Relaxed structures from a DFT study of interstitial Ag at the 90° Shockley partial in Si (Fd-3m)

They can include metastable forms and reference structures, such as a clean host or a free molecule. Learned potentials proposed many of the starting structures, and made any amorphous part.

The defect in the dipole's cell (AgSi576, charge -1), relaxed in r2SCAN:
577
Lattice="18.8433 -18.9121 -0.0004 21.0148 18.9121 -0.0003 0 0 15.3992" pbc="T T T"
Si 16.445 -13.01 0.033
Si 23.089 -12.982 0.044
Si 18.66 -12.216 0.033
Si 25.262 -12.136 0.044
Si 11.931 -9.851 0.023
Si 18.628 -9.858 -0.001
Si 25.244 -9.795 0.004
Si 7.475 -6.654 0.044
Si 9.706 -5.792 0.041
Si 30.665 3.491 0.035
Si 30.696 5.883 0.02
Si 32.946 6.665 0.025
Si 26.25 9.059 0.004
Si 21.789 9.841 -0.001
Si 28.488 9.862 0.027
Si 15.186 12.152 0.043
Si 21.763 12.2 0.026
Si 17.378 12.937 0.009
Si 23.975 12.995 0.038
Si 17.312 15.271 0.023
Si 21.009 -16.152 0.082
Si 16.54 -15.37 0.068
Si 9.698 -3.375 0.063
Si 31.951 -2.858 0.128
Si 5.075 -2.748 0.094
Si 38.082 -0.41 0.086
Si 35.875 0.373 0.056
Si 35.348 2.706 0.072
Si 8.643 2.899 0.129
Si 4.342 3.574 0.093
Si 23.882 15.355 0.07
Si 19.465 16.135 0.054
Si 4.745 -0.392 0.242
Si 2.49 0.402 0.16
Si 9.091 0.621 0.525
Si 32.511 -0.623 0.641
Si 11.356 0.627 1.429
Si 15.733 -0.405 1.707
Si 13.147 -3.482 1.827
Si 15.444 -2.751 1.831
Si 34.663 -0.609 1.783
Si 22.346 -0.386 1.814
Si 28.854 -0.421 1.766
Si 17.992 0.384 1.781
Si 24.575 0.41 1.806
Si 18.276 2.732 1.837
Si 11.771 2.909 1.791
Si 13.986 3.593 1.816
Si 15.267 -12.268 1.946
Si 15.267 -9.882 1.921
Si 21.947 -9.845 1.925
Si 28.52 -9.79 1.883
Si 17.502 -9.085 1.917
Si 10.808 -9.032 1.95
Si 24.145 -9.027 1.924
Si 30.739 -6.775 1.885
Si 17.544 -6.716 1.883
Si 24.173 -6.681 1.894
Si 13.082 -5.863 1.878
Si 19.776 -5.918 1.883
Si 26.381 -5.891 1.883
Si 19.884 -3.556 1.853
Si 26.462 -3.546 1.866
Si 28.675 -2.782 1.888
Si 22.116 -2.744 1.856
Si 24.93 2.748 1.869
Si 20.509 3.539 1.855
Si 27.224 3.502 1.886
Si 14.049 5.933 1.858
Si 20.627 5.897 1.884
Si 27.314 5.876 1.905
Si 16.258 6.691 1.88
Si 22.858 6.694 1.895
Si 9.683 6.805 1.871
Si 16.285 9.033 1.918
Si 22.898 9.056 1.922
Si 11.901 9.818 1.88
Si 18.485 9.831 1.921
Si 25.128 9.847 1.933
Si 17.691 -16.161 1.992
Si 19.887 -15.357 1.999
Si 19.782 -13.002 1.961
Si 21.98 -12.2 1.962
Si 10.826 -6.628 1.955
Si 32.932 -6.02 1.989
Si 6.321 -5.886 1.975
Si 6.252 -3.514 2.008
Si 35.084 -2.901 1.962
Si 8.472 -2.651 2.023
Si 31.703 2.665 2.02
Si 5.438 2.769 2.027
Si 34.054 3.39 1.969
Si 7.564 3.664 2.041
Si 34.041 5.805 1.951
Si 7.505 5.997 1.974
Si 29.57 6.647 1.965
Si 29.597 9.043 1.957
Si 18.457 12.181 1.952
Si 25.11 12.217 1.959
Si 20.651 12.986 1.957
Si 20.555 15.34 1.987
Si 22.746 16.144 2.003
Si 32.913 -3.7 2.062
Si 1.426 -0.408 2.083
Si 39.033 0.393 2.056
Si 31.084 0.348 2.222
Si 5.812 0.421 2.191
Si 8.09 -0.312 2.383
Si 12.371 -0.308 3.425
Si 14.661 0.4 3.607
Si 12.026 -2.651 3.743
Si 19.049 -0.415 3.723
Si 25.581 -0.398 3.741
Si 21.292 0.401 3.746
Si 27.793 0.369 3.68
Si 14.99 2.744 3.735
Si 10.77 3.76 3.741
Si 18.622 -9.866 3.845
Si 14.157 -9.067 3.841
Si 20.838 -9.065 3.844
Si 27.42 -9.044 3.812
Si 14.191 -6.684 3.807
Si 20.871 -6.707 3.812
Si 27.423 -6.724 3.805
Si 29.642 -6.043 3.801
Si 16.443 -5.918 3.803
Si 23.084 -5.898 3.812
Si 29.653 -3.736 3.794
Si 16.542 -3.554 3.764
Si 23.179 -3.544 3.784
Si 18.799 -2.766 3.775
Si 25.396 -2.751 3.782
Si 28.3 2.693 3.836
Si 21.587 2.751 3.783
Si 17.214 3.527 3.765
Si 23.84 3.548 3.798
Si 17.322 5.882 3.801
Si 23.958 5.909 3.821
Si 10.775 6.066 3.785
Si 12.993 6.743 3.786
Si 19.537 6.683 3.813
Si 26.21 6.686 3.835
Si 19.576 9.039 3.843
Si 12.998 9.064 3.809
Si 21.006 -16.158 3.929
Si 16.504 -15.394 3.893
Si 16.424 -13.028 3.872
Si 23.08 -12.994 3.892
Si 18.645 -12.229 3.875
Si 25.252 -12.156 3.893
Si 11.92 -9.87 3.869
Si 25.223 -9.823 3.852
Si 7.476 -6.653 3.897
Si 9.708 -5.792 3.892
Si 9.7 -3.376 3.913
Si 5.076 -2.751 3.944
Si 37.836 -0.423 3.909
Si 35.49 0.321 3.853
Si 35.291 2.698 3.882
Si 4.338 3.566 3.94
Si 30.677 5.826 3.915
Si 32.925 6.639 3.88
Si 26.25 9.063 3.858
Si 15.203 9.813 3.852
Si 21.789 9.84 3.851
Si 28.488 9.863 3.885
Si 15.179 12.142 3.905
Si 21.763 12.199 3.879
Si 17.355 12.964 3.886
Si 23.976 12.993 3.889
Si 17.278 15.309 3.932
Si 23.882 15.352 3.921
Si 19.434 16.148 3.91
Si 31.781 -2.861 3.97
Si 2.497 0.399 4.006
Si 8.645 2.899 3.978
Si 30.63 3.43 3.964
Si 4.75 -0.395 4.091
Si 31.164 -0.613 4.409
Si 9.094 0.621 4.374
Si 11.358 0.628 5.278
Si 28.962 -0.638 5.412
Si 15.73 -0.403 5.562
Si 17.985 0.384 5.64
Si 11.77 2.91 5.641
Si 28.517 -9.793 5.734
Si 30.732 -6.78 5.737
Si 17.551 -6.707 5.733
Si 24.15 -6.706 5.742
Si 13.083 -5.864 5.728
Si 19.783 -5.914 5.735
Si 26.353 -5.939 5.729
Si 19.888 -3.556 5.705
Si 26.402 -3.607 5.71
Si 13.147 -3.483 5.678
Si 28.61 -2.927 5.698
Si 15.445 -2.751 5.683
Si 22.12 -2.747 5.711
Si 22.346 -0.394 5.682
Si 24.579 0.415 5.679
Si 18.273 2.731 5.69
Si 24.928 2.757 5.729
Si 20.508 3.538 5.71
Si 13.984 3.594 5.667
Si 14.047 5.934 5.708
Si 20.626 5.895 5.736
Si 16.257 6.687 5.731
Si 22.856 6.695 5.749
Si 9.683 6.803 5.723
Si 11.901 9.815 5.735
Si 17.667 -16.163 5.822
Si 19.869 -15.366 5.836
Si 13.078 -13.038 5.804
Si 19.77 -13.01 5.805
Si 15.304 -12.229 5.796
Si 21.97 -12.21 5.808
Si 15.285 -9.856 5.77
Si 21.935 -9.857 5.774
Si 17.516 -9.07 5.766
Si 10.81 -9.037 5.8
Si 24.131 -9.047 5.772
Si 10.828 -6.631 5.804
Si 32.913 -5.979 5.817
Si 6.322 -5.886 5.826
Si 34.988 -2.777 5.84
Si 38.958 0.385 5.834
Si 27.215 3.518 5.758
Si 34.157 3.5 5.821
Si 27.311 5.888 5.768
Si 7.505 5.995 5.824
Si 29.571 6.649 5.831
Si 16.285 9.027 5.769
Si 29.599 9.045 5.816
Si 22.898 9.056 5.774
Si 18.483 9.831 5.771
Si 25.128 9.848 5.786
Si 18.454 12.182 5.803
Si 25.112 12.217 5.81
Si 20.645 12.994 5.803
Si 20.548 15.352 5.833
Si 22.741 16.148 5.845
Si 32.852 -3.644 5.882
Si 6.254 -3.515 5.856
Si 8.474 -2.651 5.872
Si 1.379 -0.408 5.887
Si 34.572 -0.433 5.908
Si 31.925 2.668 5.87
Si 5.44 2.768 5.874
Si 7.566 3.664 5.89
Si 5.821 0.423 6.035
Si 8.096 -0.312 6.232
Si 32.298 0.331 6.196
Si 12.368 -0.309 7.276
Si 28.024 0.308 7.408
Si 25.728 -0.398 7.538
Si 14.657 0.4 7.46
Si 29.647 -3.737 7.641
Si 16.546 -3.551 7.616
Si 23.195 -3.536 7.639
Si 18.806 -2.763 7.628
Si 12.025 -2.652 7.593
Si 25.415 -2.743 7.632
Si 19.055 -0.411 7.578
Si 21.299 0.4 7.608
Si 14.986 2.745 7.586
Si 21.588 2.75 7.638
Si 28.379 2.66 7.639
Si 17.21 3.526 7.617
Si 10.769 3.761 7.592
Si 10.775 6.067 7.637
Si 12.994 6.744 7.638
Si 16.547 -15.362 7.749
Si 16.449 -13.002 7.725
Si 23.077 -12.995 7.739
Si 18.664 -12.212 7.727
Si 25.25 -12.157 7.742
Si 11.926 -9.862 7.722
Si 18.632 -9.852 7.696
Si 25.222 -9.823 7.702
Si 14.164 -9.061 7.693
Si 20.847 -9.056 7.695
Si 27.419 -9.045 7.664
Si 7.476 -6.653 7.748
Si 14.195 -6.679 7.658
Si 20.88 -6.698 7.665
Si 27.423 -6.725 7.658
Si 29.643 -6.042 7.658
Si 16.448 -5.913 7.654
Si 23.093 -5.892 7.665
Si 9.708 -5.794 7.741
Si 23.844 3.551 7.656
Si 17.319 5.881 7.652
Si 23.959 5.912 7.675
Si 32.943 6.649 7.732
Si 19.535 6.683 7.663
Si 26.208 6.691 7.693
Si 19.576 9.038 7.69
Si 12.998 9.065 7.662
Si 26.249 9.067 7.712
Si 15.2 9.828 7.691
Si 21.787 9.843 7.699
Si 28.489 9.864 7.739
Si 15.172 12.162 7.73
Si 21.762 12.203 7.722
Si 17.349 12.987 7.721
Si 23.975 12.998 7.734
Si 21 -16.157 7.768
Si 9.7 -3.377 7.762
Si 31.781 -2.874 7.826
Si 5.077 -2.746 7.787
Si 37.954 -0.403 7.794
Si 2.478 0.398 7.817
Si 35.699 0.391 7.789
Si 35.349 2.746 7.752
Si 8.643 2.9 7.829
Si 30.715 3.376 7.778
Si 4.333 3.565 7.784
Si 30.707 5.792 7.75
Si 17.256 15.339 7.753
Si 23.885 15.357 7.763
Si 19.431 16.151 7.758
Si 4.738 -0.392 7.918
Si 31.334 -0.592 8.22
Si 9.095 0.623 8.224
Si 11.356 0.629 9.129
Si 29.093 -0.589 9.259
Si 15.728 -0.405 9.412
Si 13.146 -3.482 9.528
Si 15.443 -2.751 9.533
Si 22.409 -0.391 9.514
Si 17.985 0.384 9.491
Si 24.672 0.402 9.489
Si 18.272 2.732 9.54
Si 11.769 2.912 9.493
Si 13.982 3.598 9.519
Si 15.318 -12.218 9.648
Si 15.293 -9.848 9.622
Si 21.948 -9.844 9.625
Si 28.519 -9.79 9.587
Si 17.524 -9.062 9.618
Si 24.143 -9.033 9.624
Si 30.738 -6.774 9.593
Si 17.558 -6.699 9.585
Si 24.169 -6.688 9.595
Si 13.083 -5.863 9.579
Si 19.791 -5.907 9.587
Si 26.374 -5.912 9.582
Si 26.446 -3.572 9.561
Si 19.899 -3.549 9.558
Si 28.663 -2.875 9.552
Si 22.136 -2.74 9.563
Si 24.964 2.748 9.567
Si 20.505 3.538 9.561
Si 27.267 3.487 9.573
Si 14.045 5.939 9.562
Si 20.625 5.894 9.584
Si 27.332 5.866 9.603
Si 16.255 6.695 9.578
Si 22.854 6.697 9.599
Si 9.682 6.805 9.574
Si 16.282 9.037 9.61
Si 22.897 9.059 9.622
Si 11.902 9.82 9.589
Si 18.482 9.836 9.613
Si 25.125 9.854 9.635
Si 18.456 12.187 9.635
Si 20.651 12.991 9.648
Si 17.702 -16.146 9.677
Si 19.895 -15.351 9.689
Si 13.092 -13.027 9.659
Si 19.787 -12.995 9.657
Si 21.983 -12.198 9.66
Si 10.813 -9.034 9.651
Si 10.828 -6.629 9.655
Si 32.927 -5.989 9.662
Si 6.32 -5.878 9.672
Si 32.879 -3.663 9.719
Si 6.252 -3.508 9.703
Si 35.012 -2.774 9.684
Si 8.472 -2.649 9.72
Si 1.447 -0.402 9.743
Si 34.677 -0.42 9.749
Si 39.07 0.41 9.693
Si 31.969 2.641 9.722
Si 5.432 2.769 9.723
Si 34.182 3.513 9.676
Si 7.56 3.664 9.739
Si 7.503 5.996 9.674
Si 29.591 6.627 9.665
Si 29.607 9.032 9.659
Si 25.11 12.223 9.657
Si 20.559 15.347 9.671
Si 22.751 16.148 9.69
Si 5.808 0.422 9.874
Si 8.086 -0.311 10.074
Si 32.422 0.308 10.052
Si 12.365 -0.308 11.126
Si 28.061 0.329 11.257
Si 14.654 0.4 11.308
Si 12.024 -2.652 11.443
Si 19.072 -0.411 11.418
Si 25.768 -0.382 11.394
Si 21.327 0.396 11.438
Si 14.987 2.744 11.434
Si 10.767 3.763 11.443
Si 18.641 -9.843 11.547
Si 14.167 -9.057 11.543
Si 20.856 -9.048 11.547
Si 27.426 -9.032 11.516
Si 14.196 -6.677 11.509
Si 20.89 -6.69 11.516
Si 27.435 -6.709 11.511
Si 29.654 -6.019 11.514
Si 16.449 -5.911 11.504
Si 23.106 -5.881 11.517
Si 29.681 -3.71 11.5
Si 16.548 -3.549 11.465
Si 23.215 -3.526 11.491
Si 18.807 -2.761 11.475
Si 25.442 -2.726 11.482
Si 21.598 2.748 11.479
Si 28.391 2.666 11.495
Si 17.209 3.531 11.465
Si 23.854 3.541 11.489
Si 17.318 5.886 11.499
Si 23.963 5.905 11.517
Si 10.774 6.07 11.488
Si 19.535 6.683 11.508
Si 26.214 6.683 11.524
Si 12.992 6.752 11.493
Si 19.577 9.037 11.532
Si 12.997 9.077 11.519
Si 15.205 9.824 11.541
Si 21.788 9.842 11.548
Si 21.007 -16.151 11.627
Si 16.571 -15.35 11.602
Si 16.463 -12.991 11.577
Si 23.083 -12.988 11.593
Si 18.676 -12.202 11.578
Si 25.255 -12.15 11.594
Si 11.929 -9.859 11.574
Si 25.229 -9.815 11.554
Si 7.474 -6.648 11.591
Si 9.707 -5.79 11.59
Si 9.697 -3.374 11.612
Si 5.079 -2.746 11.639
Si 38.049 -0.399 11.622
Si 35.833 0.412 11.582
Si 35.383 2.754 11.598
Si 30.738 3.367 11.615
Si 4.339 3.571 11.64
Si 30.722 5.79 11.594
Si 32.951 6.654 11.583
Si 26.251 9.061 11.552
Si 28.487 9.869 11.574
Si 15.187 12.155 11.576
Si 21.765 12.201 11.57
Si 17.366 12.973 11.563
Si 23.976 12.997 11.585
Si 17.292 15.321 11.58
Si 23.886 15.356 11.613
Si 19.459 16.148 11.598
Si 31.837 -2.896 11.67
Si 2.512 0.406 11.683
Si 8.64 2.902 11.678
Si 4.758 -0.389 11.779
Si 31.439 -0.618 12.054
Si 9.083 0.622 12.073
Si 11.35 0.627 12.978
Si 29.117 -0.539 13.126
Si 15.734 -0.403 13.256
Si 17.991 0.386 13.328
Si 24.661 0.399 13.328
Si 11.767 2.909 13.34
Si 28.525 -9.778 13.439
Si 17.558 -6.699 13.434
Si 24.18 -6.676 13.447
Si 13.084 -5.861 13.429
Si 19.789 -5.907 13.435
Si 26.39 -5.888 13.434
Si 13.147 -3.48 13.377
Si 19.899 -3.55 13.403
Si 26.472 -3.545 13.417
Si 28.696 -2.827 13.41
Si 15.444 -2.749 13.381
Si 22.133 -2.742 13.409
Si 22.403 -0.394 13.363
Si 18.276 2.734 13.386
Si 24.955 2.746 13.409
Si 20.512 3.54 13.403
Si 27.236 3.5 13.399
Si 13.982 3.593 13.366
Si 14.047 5.932 13.407
Si 20.627 5.898 13.432
Si 27.324 5.876 13.444
Si 16.256 6.693 13.429
Si 22.857 6.694 13.443
Si 9.685 6.814 13.426
Si 11.903 9.845 13.446
Si 17.696 -16.15 13.541
Si 19.891 -15.35 13.549
Si 13.104 -13.018 13.509
Si 19.786 -12.994 13.512
Si 15.324 -12.212 13.5
Si 21.985 -12.194 13.513
Si 15.296 -9.843 13.473
Si 21.952 -9.839 13.477
Si 17.525 -9.06 13.467
Si 10.812 -9.03 13.499
Si 24.15 -9.022 13.475
Si 30.747 -6.74 13.455
Si 10.828 -6.625 13.504
Si 32.952 -5.999 13.514
Si 6.32 -5.884 13.523
Si 35.072 -2.806 13.514
Si 34.9 -0.44 13.517
Si 34.219 3.522 13.53
Si 7.508 6.002 13.526
Si 29.576 6.659 13.482
Si 16.284 9.036 13.463
Si 22.898 9.057 13.47
Si 29.601 9.051 13.495
Si 18.488 9.823 13.459
Si 25.128 9.848 13.481
Si 18.466 12.168 13.477
Si 25.11 12.218 13.508
Si 20.656 12.987 13.499
Si 20.567 15.342 13.522
Si 22.756 16.147 13.543
Si 32.933 -3.677 13.567
Si 6.25 -3.512 13.556
Si 8.47 -2.649 13.572
Si 1.465 -0.4 13.6
Si 39.095 0.41 13.554
Si 32 2.677 13.564
Si 5.437 2.772 13.577
Si 7.564 3.669 13.592
Si 5.808 0.424 13.74
Si 32.698 0.324 13.789
Si 8.086 -0.311 13.933
Ag 30.403 0.859 14.845
Si 12.368 -0.308 14.974
Si 27.896 0.324 15.135
Si 14.66 0.399 15.155
Si 23.184 -3.555 15.34
Si 16.547 -3.549 15.313
Si 18.805 -2.76 15.32
Si 25.399 -2.767 15.336
Si 12.024 -2.651 15.293
Si 19.063 -0.409 15.261
Si 25.624 -0.437 15.284
Si 21.306 0.403 15.276
Si 14.99 2.743 15.282
Si 28.316 2.703 15.333
Si 21.592 2.75 15.328
Si 17.212 3.529 15.313
Si 23.852 3.544 15.335
Si 10.769 3.76 15.292
Si 17.321 5.885 15.35
Si 10.777 6.066 15.335
Si 12.995 6.743 15.337
Si 14.165 -9.055 15.393
Si 20.843 -9.061 15.397
Si 27.444 -9 15.365
Si 14.197 -6.675 15.358
Si 20.874 -6.707 15.365
Si 27.47 -6.664 15.361
Si 16.448 -5.911 15.352
Si 23.085 -5.902 15.366
Si 29.688 -5.92 15.373
Si 29.736 -3.572 15.376
Si 23.961 5.906 15.365
Si 19.537 6.685 15.361
Si 26.211 6.68 15.375
Si 19.576 9.041 15.389
Si 13.002 9.064 15.359
Si 15.205 9.822 15.397
